Within r2SCAN meta-GGA, an O atom (bonded to 2 Ga and 1 Zn; 2.99 Å from the defect) at an O vacancy (charge +2; the missing O was bonded to 1 Ga and 2 Zn; nearest metals Zn at 2.3 Å, Zn at 2.4 Å, Zn at 2.9 Å, Ga at 3.0 Å and Ga at 3.1 Å) in amorphous InGaZnO_x (In/Ga/Zn molar ratio 1/3/6) (remark: not checked against measurements; a learned potential made the glass; includes a lasting rearrangement of the glass; without the cell's charged background, about 0.2 eV higher per unit of positive charge; with the core hole its sign may differ) is found to have an initial-state contribution to the O 1s binding energy shift from the average over O atoms in the defect-free film of 0.16 eV and an initial-state ΔBE(O 1s) vs. the same atom without the defect of 0.06 eV.

Within r2SCAN meta-GGA, an O atom (bonded to 1 In, 1 Ga and 1 Zn; 3.02 Å from the defect) at an O vacancy (charge +2; the missing O was bonded to 2 In, 1 Ga and 1 Zn; nearest metals In at 2.3 Å, Zn at 2.3 Å, In at 2.9 Å, Ga at 2.9 Å and Ga at 3.4 Å) in amorphous InGaZnO_x (In/Ga/Zn molar ratio 2/3/1) (remark: not checked against measurements; a learned potential made the glass; without the cell's charged background, about 0.2 eV higher per unit of positive charge; with the core hole its sign may differ) is found to have an initial-state contribution to the O 1s binding energy shift from the average over O atoms in the defect-free film of -0.92 eV and an initial-state ΔBE(O 1s) vs. the same atom without the defect of 0.08 eV.